self-diffusion along the symmetrical Σ9 (114)[1-10] tilt boundary in face-centered cubic copper was studied in RPBE (remark: the same calculation in r2SCAN missed its lab check), where its vacancy formation energy of Cu equals 0.75 eV and its self-interstitial formation energy in Cu equals 1.53 eV.